r2SCAN ΔSCF gives an O atom (neighbours Ga at 1.88 Å (which has 4 O), In at 2.27 Å (5 O), In at 2.28 Å (6 O), In at 2.30 Å (6 O)) in amorphous In-Ga oxide (In:Ga = 2:1) (defect-free, quenched sample 5) (remark: not checked against measurements; a learned potential made the glass) a core-level O 1s binding-energy shift (relative to its element's mean in the defect-free film) of 0.48 eV.
r2SCAN ΔSCF on r2SCAN+rVV10 geometries gives an O atom (bonded to C and Si) of intact adsorbed Si(OEt)4 on clean monoclinic HfO2(-111) slab (adsorbate coverage of 0.76 per nm²) (remark: not checked against measurements) a core-level O 1s binding-energy shift (relative to O bonded to C and Si in gaseous Si(OEt)4) of -0.21 eV, an initial-state part of the O 1s shift (relative to O bonded to C and Si in gaseous Si(OEt)4) of 0.82 eV and a final-state (screening) part of the O 1s shift (relative to O bonded to C and Si in gaseous Si(OEt)4) of -1.03 eV.
HSE06 ΔSCF on r2SCAN geometries predicts that P on Ge's site next to a vacancy of Ge in α-quartz GeO2 (P3121) (charge -3, atom: O with 1 P at 1.47 Å, 1.5 Å from the defect) (remark: such values missed their lab check) has a core-level O 1s binding-energy shift (relative to the perfect crystal) of -2.84 eV.
PBEsol ΔSCF on HSE06 geometries gives an O atom (bonded to 2 Si at 1.66 to 1.67 Å with an angle of 166°; 5.5 Å from the defect's centre; 2.8 Å into the amorphous SiO2 from the Si/SiO2 interface at the channel's lower face) at an O vacancy (charge 0; 2.6 Å into the amorphous SiO2 from the SiO2/HfO2 interface nearest the channel's lower face) in a stack of HfO2/SiO2/Si(001) (remark: atoms' shifts narrowly missed their lab check; one small model of the interface) a core-level O 1s binding-energy shift (relative to the same atom without the defect) of -0.03 eV, an initial-state part of the O 1s shift (relative to the same atom without the defect) of -0.02 eV and a final-state (screening) part of the O 1s shift (relative to the same atom without the defect) of -0.01 eV.
PBEsol ΔSCF on HSE06 geometries predicts that an O atom (bonded to 1 H at 0.99 Å and 2 Al at 1.82 to 1.83 Å; bonded to the added H; 4.6 Å into the amorphous Al2O3 from the interface) at an O vacancy with added 2 H (charge +2; 3.0 Å into the amorphous Al2O3 from the interface) in a stack of amorphous Al2O3 on amorphous SiO2 (remark: atoms' shifts narrowly missed their lab check; one small model of the interface) has a core-level O 1s binding-energy shift (relative to the same atom without the defect) of 4.31 eV, an initial-state part of the O 1s shift (relative to the same atom without the defect) of 3.88 eV and a final-state (screening) part of the O 1s shift (relative to the same atom without the defect) of 0.43 eV.
HSE06 ΔSCF on r2SCAN geometries predicts that an O atom (neighbours In at 2.08 Å (which has 5 O), Zn at 2.17 Å (4 O), In at 2.17 Å (5 O), In at 2.23 Å (6 O); 2.51 Å from the defect) at an O vacancy (charge 0; the missing O was bonded to 1 In, 1 Ga and 2 Zn; nearest metals Ga at 1.5 Å, Zn at 1.7 Å, Zn at 2.1 Å, In at 2.4 Å and Zn at 3.4 Å) in In-Ga-Zn oxide (amorphous, 4:2:3 metal atomic ratio) (remark: not checked against measurements; a learned potential made the glass) has a core-level O 1s binding-energy shift (relative to its element's mean in the defect-free film) of 0.03 eV.
LAK ΔSCF on r2SCAN geometries gives an O atom (neighbours In at 2.06 Å (which has 5 O), In at 2.10 Å (5 O), In at 2.15 Å (6 O)) in amorphous In-Zn oxide (In:Zn = 5:1) (defect-free, quenched sample 3) (remark: not checked against measurements; a learned potential made the glass) a core-level O 1s binding-energy shift (relative to its element's mean in the defect-free film) of -0.08 eV.
LAK ΔSCF on r2SCAN geometries predicts that an O atom (neighbours Ga at 1.86 Å (which has 4 O), Ga at 1.87 Å (4 O), Ga at 1.92 Å (4 O); 2.36 Å from the defect) at an O vacancy (charge 0; the missing O was bonded to 3 Ga; nearest metals Ga at 1.6 Å, Ga at 1.8 Å, Ga at 2.1 Å, Ga at 3.1 Å and Ga at 3.3 Å) in amorphous Ga2O3 (a-Ga2O3) (remark: not checked against measurements; a learned potential made the glass) has a core-level O 1s binding-energy shift (relative to its element's mean in the defect-free film) of 0.03 eV.